Calculated properties

r2SCAN + harmonic transition-state theory gives a threefold As with two Ga and one As neighbour, carrying a dangling bond, near the interface of Al2O3 on As-terminated GaAs(001) (1.6 Å into the GaAs from interface 2, the lower As-terminated (001) face of GaAs against Al2O3, total charge +1, reaction: As-H + H on an anion → bare As + H2) (remark: one path at one site in one model; the bonds that change differ from those named; an end point may not be fully relaxed; more than one step, with one saddle converged; only H's modes are counted; no tunnelling; not checked against measurements) a forward H/D kinetic isotope effect at 125 °C of 2.2 and a forward H/D kinetic isotope effect at 400 °C of 1.7.
r2SCAN + harmonic transition-state theory gives an N dangling bond (backed by three Ga) near the interface of Al2SiO5 on GaN(0001) (1.1 Å into the GaN from interface 2, the N face, (000-1), of GaN against Al2SiO5, total charge +1, reaction: among the atoms of N-H + H on an anion, a step that breaks N-H and O-H and forms N-H and O-H) (remark: one path at one site in one model; a more direct path may be much lower; the reactants have a lower arrangement; only H's modes are counted; no tunnelling; not checked against measurements) a forward H/D kinetic isotope effect at 125 °C of 2.8 and a forward H/D kinetic isotope effect at 400 °C of 1.9.
r2SCAN + harmonic transition-state theory predicts that a Ge-centred dangling bond with Si₂Ge back-bonds near the SiO2/Si0.25Ge0.75(001) interface with Si0.25Ge0.75 at its own relaxed lattice constant (0.9 Å into the Si0.25Ge0.75 from interface 1, total charge 0, reaction: Ge• + H2O → Ge-OH + H) (remark: one path at one site in one model; the released atom ends up bonded, not free; only H's modes are counted; no tunnelling; not checked against measurements) has a forward H/D kinetic isotope effect at 125 °C of 6.8 and a forward H/D kinetic isotope effect at 400 °C of 3.1.
r2SCAN + harmonic transition-state theory gives V_O defect in the interface region of a-HfO2 on a-SiO2, interface model 2 (1.0 Å into the amorphous HfO2 from interface 1, total charge +2, reaction: H in the O vacancy + H on a nearby anion → the vacancy + H2) (remark: one path at one site in one model; the reactants have a lower arrangement; only H's modes are counted; no tunnelling; not checked against measurements) a forward H/D kinetic isotope effect at 125 °C of 2.8 and a forward H/D kinetic isotope effect at 400 °C of 2.0.